{"compound": "gallium zinc oxide (amorphous, 1 Ga per 1 Zn)", "system": "O atom (bonded to 1 Ga and 2 Zn at 1.83 to 1.99 Å) (the higher in coupling of 2 such), non-defective cell, melt-quench realization 7", "method": "r2SCAN", "remark": "such values missed their lab check; a learned potential made the glass", "¹⁷O C_Q [MHz]": 3.90, "electric field gradient asymmetry parameter": 0.28}
{"compound": "reaction of WBr₅ vapor with 5 equiv of SiH(CH₃)₃ gas yielding solid tungsten, 5 equiv of SiBr(CH₃)₃ gas and 5/2 equiv of H₂ gas", "method": "r2SCAN+rVV10//rev-vdW-DF2", "remark": "this method missed its lab check, putting depositions too far uphill", "ΔE_rxn (electronic) [eV]": -4.26, "reaction free energy at 200 °C with each gas at 1 bar [eV]": -4.94, "reaction free energy at 300 °C with each gas at 1 bar [eV]": -5.07, "reaction free energy at 400 °C with each gas at 1 bar [eV]": -5.20}
{"compound": "hexagonal gallium(III) nitride", "space_group": "P6₃mc, No. 186", "system": "interstitial copper at an a-type threading edge dislocation (TED), Burgers vector 1/3⟨11-20⟩, line along [0001], glide plane (1-100), core structure: 8 ring, one defect per 10.4 Å of line", "method": "r2SCAN", "dNN(Cu) at the dislocation core, q = +1 [Å]": 1.79, "Löwdin charge on Cu at the dislocation core in charge state +1 [e]": 0.91, "separation between the most favourable binding site and the centre of the dislocation core in charge state +1 [Å]": 1.2, "excess Voronoi cell volume in the defect-free core at its preferred segregation site (charge state +1) [%]": 9.7}
{"compound": "reaction SiH3N(CH3)2* → SiH2N(CH3)2* + H* on Si-terminated PtSi(011) (axes b < a < c) precovered with 3.8 CH3 per nm²", "system": "simulation cell of 1.58 nm² in the surface plane", "method": "rev-vdW-DF2", "remark": "this method missed its lab check on clean surfaces' barriers", "ETS − EIS, with the adsorbed reactant as initial state [eV]": 0.40, "difference in gas-referenced transition-state energy between the covered and clean surfaces (covered − clean) [eV]": 0.41}
{"compound": "bare ZrN(100)", "system": "ordered monolayer of the phosphonic acid C18H39O3P (R-PO(OH)2 → RPO3H* + ½ H2, R = octadecyl)", "method": "BEEF-vdW on rev-vdW-DF2 geometries", "remark": "not checked against measurements; a small difference, which magnifies errors", "reaction energy per additional molecule as coverage goes from 3.18 to 3.82 nm⁻² (negative if favourable) [eV]": -4.3, "reaction energy per additional molecule as coverage goes from 3.82 to 4.77 nm⁻² (negative if favourable) [eV]": -5.0}
{"compound": "SiO2", "space_group": "P3121", "system": "cleavage on the (01-12) plane, α-quartz structure, cut between atomic planes 0.23 Å apart, with O outermost on one side and Si on the other", "method": "PBEsol on rescaled r2SCAN geometries", "remark": "not checked against measurements; the indices depend on the axes' setting, which may be turned 180° about c from the usual one", "maximum traction under rigid separation (estimated at the r2SCAN peak-traction opening) [GPa]": 49.3}
{"compound": "transition state for O penetration into the Pt(111) surface", "system": "weakest-bound atom of a 10.6 atoms/nm² O adlayer (5 per supercell), between its preferred adsorption site and its preferred subsurface site in the top 2.15 Å, others still adsorbed", "method": "rev-vdW-DF2", "remark": "the layer reconstructs the surface, and other reconstructions may be lower", "max. host atom displacement (combined effect of all O in the cell) [Å]": 1.62, "elastic energy stored in the cell's host lattice by all its oxygen atoms [eV]": 5.17}
{"compound": "zinc-blende ZnS", "space_group": "F-43m, No. 216", "system": "Rh_Zn center", "method": "r2SCAN with HSE06 band edges", "remark": "less sure for a partly filled d or f shell; a charge may not be stable; the host's gap may be too narrow", "charge-state transition level (+2/+1) referenced to the VBM [eV]": 0.21, "charge-state transition level (+2/+1) under the CBM [eV]": 3.16}
{"compound": "gaseous InCl(NMe2)", "system": "name: chloro(dimethylamido)indium", "method": "G0W0@ωB97X-D3(BJ)//ωB97X-D3(BJ)", "remark": "not checked against measurements", "IE of occupied level 1, numbered from the top with degenerate levels merged [eV]": 8.5, "IE of occupied level 2, numbered from the top with degenerate levels merged [eV]": 10.1, "IE of occupied level 3, numbered from the top with degenerate levels merged [eV]": 10.7, "IE of occupied level 4, numbered from the top with degenerate levels merged [eV]": 10.8, "IE of occupied level 5, numbered from the top with degenerate levels merged [eV]": 11.2, "IE of occupied level 6, numbered from the top with degenerate levels merged [eV]": 12.7}
{"compound": "indium zinc oxide (amorphous, 1 In per 1 Zn)", "system": "O atom (bonded to 1 In and 3 Zn; 2.59 Å from the defect) at an O vacancy with one H 2.2 Å away (charge -1; as H on metal; the missing O was bonded to 2 In and 1 Zn; the metals nearest to the vacant site are Zn at 1.7 Å, In at 1.7 Å, In at 1.9 Å, Zn at 3.1 Å and Zn at 3.5 Å)", "method": "r2SCAN", "remark": "such values missed their lab check; a learned potential made the glass; it may ionize in a larger cell; metals trap two of the electrons, and in HSE06 such forms are almost never as stable as charge +1", "¹⁷O C_Q [MHz]": 3.73, "electric field gradient asymmetry parameter": 0.28}
{"compound": "zinc blende ZnO with Y on 8.33% of the cation sites and compensating vacancies on 4.17% of the cation sites", "system": "stress-free, one quasi-random Zn42Y4O48 cell", "method": "PBEsol", "remark": "not checked against measurements", "a-axis length [Å]": 4.553}
{"compound": "protolytic cleavage of a ligand from ReCl₅ by (CH₃)₃CNH₂ yielding Re((CH₃)₃CNH)Cl₄ and HCl in the gas phase", "method": "PW6B95-D3(BJ)//ωB97X-D3(BJ) (ωB97X-V for some structures)", "remark": "the same calculation in ωB97M-V missed its lab check on activation energies; strong spin-orbit coupling is left out", "transition-state enthalpy relative to the separated reactants at 298 K for the triplet pathway [kJ/mol]": 5.0}
{"compound": "gas-phase dissociative electron attachment e⁻ + In(MeCp)Me → InMe⁻ + MeCp", "method": "CCSD(T)//ωB97X-D3(BJ)", "remark": "not checked against measurements", "minimum energy thermochemically required for the reaction at 0 K [eV]": 0.98}
{"compound": "MnCl₂ (10-14)", "system": "reaction Mn* + 2 Cl* + H(Me2amd)(g) → Mn vacancy + MnCl(Me2amd)(g) + HCl(g) (Me2amd = N,N'-dimethylacetamidinate) at a top Mn atom (originally bonded to 5 Cl), lateral cell area of 1.58 nm²", "method": "rev-vdW-DF2//r2SCAN+rVV10", "remark": "r2SCAN+rVV10 missed its lab check on which materials etch", "overall reaction energy per atom removed [eV]": 2.67}
{"compound": "Sn monomer on Mo(211)", "method": "r2SCAN+rVV10", "remark": "this method missed its lab check on barriers; the slab's magnetism may be an artefact", "ΔE_hop, easy direction [eV]": 0.399, "second-lowest directional hopping barrier for surface diffusion [eV]": 1.696, "activation barrier for atomic exchange between the adatom and the surface layer [eV]": 1.743}
{"compound": "pristine tetragonal W₂N (001), isostructural with β-Mo₂N", "system": "ordered monolayer of the thiol C6H6S (R-SH → RS* + ½ H2, R = phenyl), coverage 3.64 molecules nm⁻², 2 per surface cell", "method": "optB88-vdW on rev-vdW-DF2 geometries", "remark": "not checked against measurements; noisy by about 0.05 eV", "work function of the bare surface [eV]": 4.23}